Computed values

compound	symmetry	case	theory	ionization energy [eV]
Ge5Si11 (010)	P1	Ge-terminated, with Si and Ge beneath, from the bulk band edges	r²SCAN	4.98